r2SCAN meta-GGA predicts that the neutral point defect O_{i} in Ga4Zn4Y3 in C2/m, #12 (33-atom cell, μi = μi(pure element)) has an energy of formation of -3.53 eV. PET-OMat-S+D3(BJ) (machine-learned potential) gives the point defect Ge_{Sb} (site 1 of 2) in In4P3Sb in P1, #1 (substitution level 1/4) an energy of substitution of 0.43 eV.